Rb3BP2 in C2/c; r²SCAN and r²SCAN+rVV10; highest polar LO phonon frequency 1172 cm^-1